First-principles data

We ran r2SCAN molecular dynamics on the recoil ejection of Hf(OH) from the surface of non-crystalline HfO2 carrying OH at 6.7 nm⁻² (outward normal recoil of the entire Hf(OH) group, E = 21.96 eV (5 Hf-O bonds to the substrate, Hf depth 3.64 Å from the topmost atom), 1.19 nm² lateral cell, 0 K, 1 trajectory, ejected fragment = kicked atoms + ligands carried along − any that split off) (remark: may be off, as the trajectory didn't conserve energy well; a learned potential made the glass) and found that its sphere-projected magnetic moment of the leaving fragment at 102.57 fs is 0.00 μB, its sphere-projected magnetic moment of the leaving fragment at 124.96 fs is 0.00 μB, its sphere-projected magnetic moment of the leaving fragment at 147.2 fs is 0.00 μB, its sphere-projected magnetic moment of the leaving fragment at 171.47 fs is 0.00 μB, its sphere-projected magnetic moment of the leaving fragment at 198.63 fs is 0.00 μB and its sphere-projected magnetic moment of the leaving fragment at 227.11 fs is 0.00 μB.